DFT results

We ran r2SCAN with semicore states on a Ga atom (bonded to 4 O at 1.80 to 1.92 Å) in amorphous InGaZnO4 of low density (4.75 g/cm³) (defect-free, quenched sample 7) (remark: such values missed their lab check; a learned potential made the glass) and found that its ⁷¹Ga quadrupole coupling C_Q (eQV_zz/h) is 18.7 MHz.